DFT results

[r²SCAN+rVV10] CaPb(OH)4 (space group P2/m): theoretical band gap = 2.55 eV
[DD-r²SCANH with spin-orbit coupling] Sr2HfO4 (space group Pbca, #61): theoretical band gap = 6.92 eV